crystal & symmetry & system & theory & remark & result \\
\hline
AcAgOSe & P4/nmm & - & HSE06 & without LO-TO splitting & highest zone-center phonon 428 cm-1 \\
CaOF & C2/m & - & r2SCAN & - & lowest optical phonon at the zone centre (negative if imaginary) 146.3 cm⁻¹; mean electronic relative permittivity 2.575; long-wavelength refractive index (mean over directions) 1.605 \\
Mg$_2$SiSe$_4$ & I$\bar{4}$2m & - & HSE06 & - & calculated band gap 3.7 eV \\
Ca$_3$SnSe$_4$ & P4/mmm & at 0.5 GPa & AM05 & - & volume 26 Å³/atom \\
B$_5$PAsSb$_3$ & R3m & - & HSE06 & without LO-TO splitting & highest zone-center phonon 772 cm-1 \\
rhombohedral BiAlO3 & R3c & +6.75% shear strain between [1-100] and [11-20] & PBEsol & - & lowest optical phonon at the zone centre (negative if imaginary) 76.58 cm⁻¹; mean electronic relative permittivity 6.234; long-wavelength refractive index (mean over directions) 2.497 \\
MgBePN3 & Cm & - & r2SCAN & - & electron effective mass 0.52 m_e \\
In$_3$GaTe$_2$Se$_2$ & Cm & - & HSEsol & - & calculated band gap 0.9 eV \\
CoPt$_3$ & I4/mmm & - & HSE06 & - & formation energy -0.3 eV/atom \\
ordered Mo$_{0.5}$W$_{0.5}$Si$_2$ & Cmmm & - & HSE06 & - & elastic Debye temperature 698.9 K \\
InGaSSe$_2$ & Cc & -0.5% biaxial strain in the (010) plane & PBEsol & without LO-TO splitting & highest zone-center phonon 370 cm-1 \\
Sr3CaBr8 & I4/mmm & - & SevenNet-0 (machine-learned potential) & - & volume 34 Å³/atom \\
Hf$_2$RuCu & Fm$\bar{3}$m & +1.6% uniaxial strain along [110], other dimensions held & PET-OMAD-S (machine-learned potential) & - & lowest optical phonon at the zone centre (negative if imaginary) 81.28 cm⁻¹ \\
Y$_2$NBi & P4/nmm & +2% biaxial strain in the (110) plane, other dimensions held & HSE06 & without LO-TO splitting & highest zone-center phonon 496 cm-1 \\
BaHfAs$_2$O$_8$ & C2/m & - & r2SCAN & doubtful & hole mass (harmonic mean over directions) 3.460 m_e \\
ZnIn$_2$TiO$_6$ & R3 & -1.5% uniaxial strain along [0001] & r2SCAN & - & lowest optical phonon at the zone centre (negative if imaginary) 107.6 cm⁻¹; mean electronic relative permittivity 4.868; long-wavelength refractive index (mean over directions) 2.206; birefringence (extraordinary less ordinary index) -0.124 \\